With r2SCAN meta-GGA, we obtain for tetragonal IrCuGe4 [I4/mcm] a bare plasma frequency ω_pl of 2.63 eV, a Fermi-surface rms average of v_F of 5.37 ×10⁵ m/s, a ρλ of 41.4 ×10⁻¹⁶ Ω m², a ħω_p,min of 1.70 eV, a ħω_p (max) of 3.88 eV and a best-axis ρλ of 20.7 ×10⁻¹⁶ Ω m².